Computed values

r2SCAN+rVV10 shifted to the HSE06 gap gives the sodium beryllium chloride NaBeCl3 [P-1] a refractive index in the long-wavelength limit of 1.61, an optical dielectric constant of 2.61, a n at 589 nm of 1.63, a long-wavelength birefringence of 0.019, a 589 nm birefringence of 0.020 and an Abbe number of 54. r2SCAN shifted to the HSE06 gap predicts that the barium tungsten oxide Ba11W4O23 [P1] has a refractive index in the long-wavelength limit of 2.00, an optical dielectric constant of 4.00, a n at 589 nm of 2.05, a long-wavelength birefringence of 0.025, a 589 nm birefringence of 0.028 and an Abbe number of 29. r2SCAN shifted to the HSE06 gap predicts that CuMg30AlO32 [P4/mmm] has a refractive index in the long-wavelength limit of 1.68, an optical dielectric constant of 2.82, a n at 589 nm of 1.69, a long-wavelength birefringence of 0.002, a 589 nm birefringence of 0.003 and an Abbe number of 71. r2SCAN+rVV10 shifted to the HSE06 gap gives the mercury indium gallium telluride HgInGaTe4 [I-4] a refractive index in the long-wavelength limit of 3.11, an optical dielectric constant of 9.70, a n at 589 nm of 3.82, a long-wavelength birefringence of 0.072, a 589 nm birefringence of 0.062 and a photon energy at which the direct absorption coefficient reaches 1 μm⁻¹ of 1.49 eV.